MnAu₄ (space group I4/m, No. 87) was studied in r²SCAN, where its computed bandgap equals 0.00 eV.